Computed values

* Li4Al3GaC4 (P-43m, cubic): r2SCAN+D3(BJ) mean electron mass 0.32 m_e
* Li4Mg2SiSn (Cmm2, orthorhombic), V_{Li}^{×} defect (site 1 of 5), 32-atom cell: GGA-PBE (remark: doubtful) net spin moment of the cell 0.002 μB, largest spin moment on one atom 0.000 μB